Computed values

Q: What does PW91 give for CoSbS in P213?
A: The electron effective mass is 6.51 m_e.

Task: estimate the PBEsol result for Ga2InP3 in I-4m2 (+2.25% shear strain between [100] and [001]).
Answer: direction-averaged hole mass m_h (harmonic mean) 0.184 m_e, E_strained − E_unstrained 1.928 meV/atom and stress in shear 1.265 GPa

Q: What does MACE-MPA-0 (machine-learned potential) give for Ti2ZrNbSi4 in Pm (remark: without LO-TO splitting)?
A: The ω_max(Γ) is 392 cm⁻¹.

Task: estimate the PET-MAD-S 1.6 (machine-learned potential) result for perovskite TaSrNO2 (+2.4% biaxial strain in the (001) plane, other dimensions held).
Answer: E_strained − E_unstrained 17.16 meV/atom and direction-averaged in-plane stress σ_ip (positive for tension) 8.444 GPa

Task: estimate the HSE06@PBE result for NbTaLi2O6 in R-3 (+2% biaxial strain in the (10-10) plane, other dimensions held).
Answer: calculated direct band gap 4.734 eV

Q: What does r2SCAN give for Cu5F3Cl2 in R-3m (at 3 GPa)?
A: The near-Fermi-level density of states (DOS, window half-width ≈ 0.2 eV) is 0.417 states/eV per atom.

Q: What does PBEsol give for Al2NiTi in Fm-3m?
A: The total magnetic moment per atom is 0.00 μB/atom.

Q: What does SevenNet-l3i5 (machine-learned potential) give for TiZrSr2O6 in P4/mmm?
A: The mean atomic volume is 13.6 Å³ per atom.

In experiments on unstrained ZnTe (zincblende, F-43m), the band gap is 2.28 eV (300 K).
Q: What does LDA give for ZnTe in F-43m (+3.6% biaxial strain in the (001) plane)?
A: The calculated direct band gap is 0.996 eV.

In experiments on Ti (P63/mmc), the Poisson's ratio is 0.321 (293 K). In experiments on Ti (alpha, hcp, P63/mmc), the shear modulus is 44 GPa (commercially pure). In experiments on Ti (α, hcp, P63/mmc), the Young's modulus is 116 GPa (annealed).
Q: What does GFN1-xTB (tight binding) give for Ti in Fm-3m?
A: The G_H is 61.65 GPa, the isotropic Young's modulus in the Voigt–Reuss–Hill (VRH) scheme is 163.1 GPa, the elastic constant C11 is 222.6 GPa, the elastic constant C12 is 118.5 GPa, the elastic constant C44 is 69.02 GPa and the Hill-averaged Poisson ratio is 0.323.

Task: estimate the PBE result for LiNaS2 in P3m1 (+0.5% biaxial strain in the (0001) plane).
Answer: calculated bandgap 1.16 eV

Task: estimate the PBE result for Ta3W2Ru5 in P2/m (+2% biaxial strain in the (001) plane).
Answer: calculated bandgap 0.00 eV

Q: What does r2SCAN+rVV10 give for BaYPI2 in P-6m2 (at 6 GPa)?
A: The unit cell dimension a is 4.384 angstrom, the c is 11.11 angstrom, the ρ is 4.587 g/cm3 and the mean nearest-neighbour distance is 3.000 angstrom.

Q: What does Stillinger-Weber (force field) give for a sheet of WSeTe (-1% biaxial strain in its plane) (remark: without LO-TO splitting)?
A: The ω_max(Γ) is 342 cm⁻¹.

Task: estimate the PET-OMat-S (machine-learned potential) result for NiO in R-3m (+3% biaxial strain in the (11-20) plane).
Answer: E_strained − E_unstrained 17.26 meV/atom and direction-averaged in-plane stress σ_ip (positive for tension) 9.738 GPa

Task: estimate the PBE result for SnSi7 in Pm (-0.75% biaxial strain in the (100) plane).
Answer: frequency of the lowest Γ-point optical mode (negative values denote imaginary frequencies) 31.48 cm⁻¹

Task: estimate the PET-OMat-S (machine-learned potential) result for Pt3Zn3As2 in Pmm2.
Answer: frequency of the lowest Γ-point optical mode (negative values denote imaginary frequencies) -60.46 cm⁻¹

Q: What does PBE give for MoVTaSi6 in P2 (+1.2% biaxial strain in the (001) plane)?
A: The unit cell dimension a is 4.733 angstrom, the lattice constant b is 6.575 angstrom, the c is 4.681 angstrom, the ρ is 6.529 g/cm3, the mean nearest-neighbour distance is 2.549 angstrom and the distance from silicon to the closest atom in its first coordination shell is 2.528 angstrom.

Experimentally, ZrSrO3 (Pnma) has a formation enthalpy of -1767.3 kJ/mol (298 K).
Task: estimate the SevenNet-l3i5 (machine-learned potential) result for ZrSrO3 in Cmcm.
Answer: enthalpy of formation -3.24 eV per atom

Q: What does PET-OMAD-S (machine-learned potential) give for TiTaSiGe in Pmmm (remark: without LO-TO splitting)?
A: The ω_max(Γ) is 376 cm⁻¹.

Task: estimate the optB88-vdW result for Bi3InTe3 in R3m (+1% biaxial strain in the (0001) plane).
Answer: mean atomic volume 35.5 Å³ per atom

Experiment gives AlSb (zincblende, F-43m) a band gap of 1.58 eV (300 K).
Task: estimate the PW91 result for B2 AlSb.
Answer: calculated bandgap 0.00 eV

Task: estimate the LDA result for Zn2SeTe in C2/m (remark: doubtful: it includes the strain energy of another functional's geometry).
Answer: enthalpy of formation -0.18 eV per atom

Task: estimate the LDA result for GaTlS2 in I4/mcm.
Answer: bulk modulus K 43 GPa

When unstrained GaP (zincblende, F-43m) is measured, the electron mass is 0.35 m_e.
Task: estimate the LDA result for wurtzite GaP (+2.4% uniaxial strain along [11-20], other dimensions held).
Answer: electron effective mass 0.17 m_e

Task: estimate the PBE result for a 2D sheet of Re2SSe3.
Answer: near-Fermi-level density of states (DOS, window half-width ≈ 0.2 eV) 0.264 states/eV per atom

Q: What does LDA give for In2GaAlO6 in P-6m2?
A: The electron effective mass is 0.23 m_e.

Task: estimate the PBEsol result for a sheet of SnGeSe4 (-2.4% biaxial strain in its plane).
Answer: E_strained − E_unstrained 14.26 meV/atom and avg. in-plane σ_2D (tension > 0) -2.481 N/m

Q: What does SevenNet-0 (machine-learned potential) give for PtCdF6 in R-3m?
A: The elastic constant C11 is 26.20 GPa, the elastic constant C12 is 9.59 GPa, the elastic constant C13 is 22.34 GPa, the elastic constant C33 is 130.8 GPa and the elastic constant C44 is 21.37 GPa.

Q: What does MACE-MPA-0 (machine-learned potential) give for IrPt7Si8 in Pm (-3% biaxial strain in the (100) plane)?
A: The mean atomic volume is 14.7 Å³ per atom.

Task: estimate the LDA result for GeSO3 in P21/m (remark: doubtful: it relaxed to a cell whose proportions differ from the given one's by over 8%).
Answer: enthalpy of formation -1.46 eV per atom

Q: What does PBEsol give for Ga2PN in Ima2 (C2 order)?
A: The relative energy vs. P-4m2 ordering is 18.26 meV/atom.